Computed values

We ran HSE06 on MoSn₂Se₃Te₃ (space group P3m1) (remark: doubtful: it includes the strain energy of another functional's geometry) and found that its formation enthalpy is -0.18 eV per atom. When TaRuCo₂ (space group I4/mmm) is calculated with RPA@r2SCAN (remark: doubtful: it includes the strain energy of another functional's geometry), the formation enthalpy is -0.10 eV per atom. When V₅Se₂ (space group I4/mmm) is calculated with r2SCAN+D3(BJ), the formation enthalpy is -0.44 eV per atom. We ran mBEEF on MgCo2Pb (space group P4/mmm) and found that its formation enthalpy is 0.26 eV per atom. We ran PBEsol on La₂Sc₃LuO₉ (space group P3m1) and found that its formation enthalpy is -3.44 eV per atom. We ran r²SCAN on ScRh₂PtB (space group P4/mmm) and found that its formation enthalpy is -0.85 eV per atom. We ran r²SCAN on Nb₂WCo₄Pt (space group Pmmm) and found that its formation enthalpy is -0.03 eV per atom. We ran PET-OMat-S+D3(BJ) (machine-learned potential) on Y₃Sc₂In₂N₇ (space group I4/mmm) and found that its formation enthalpy is -1.35 eV per atom. We ran PBEsol on Sc5In2N7 (space group C2/m) (C2/m order with 38% unlike pairs) and found that its formation enthalpy is -1.42 eV per atom. We ran PET-OMAD-S+D3(BJ) (machine-learned potential) on LaH₂Cl (space group R-3m) and found that its formation enthalpy is -1.12 eV per atom. We ran SevenNet-0+D3(BJ) (machine-learned potential) on CdZrF6 (space group Cmme) and found that its formation enthalpy is -3.06 eV per atom. When C28H10F8S4 (space group P21/c) is calculated with r2SCAN+D3(BJ), the formation enthalpy is -0.30 eV per atom. When SrS₃ (strontium trisulfide) (space group P-42₁m) is calculated with LDA (remark: doubtful: it includes the strain energy of another functional's geometry), the formation enthalpy is -1.22 eV per atom. When Zr₃Al₄ (space group Immm) is calculated with PET-OMat-S (machine-learned potential), the formation enthalpy is -0.47 eV per atom. When MnCu₅ (space group Cmmm) is calculated with PBEsol, the formation enthalpy is 0.09 eV per atom. We ran PBEsol on LaBiAl₂O₆ (space group P-3m1) and found that its formation enthalpy is -2.59 eV per atom.